Q: What does DFT-HSE06 give for a N–S defect pair (N_{P}–S_{P}) in zinc-blende gallium phosphide (q = 0, S = 1/2, approximate Cs symmetry) (remark: this charge is never the stable one)?
A: The net spin on all the Ga atoms is 0.55 electrons, the net spin on all the N atoms is 0.10 electrons, the net spin on all the P atoms is 0.30 electrons and the net spin on all the S atoms is 0.06 electrons.

Task: estimate the r²SCAN on HSE06 geometries result for Li on Ga's site next to N on O's site in β-Ga2O3 (C2/m) (charge +2, spin 1/2, on the Ga site with 4 O at a mean 1.84 Å and the O site with 3 Ga at a mean 1.87 Å, about C1 symmetry).
Answer: net spin on all the Ga atoms 0.02 electrons, net spin on all the Li atoms 0.02 electrons, net spin on all the N atoms 0.55 electrons and net spin on all the O atoms 0.41 electrons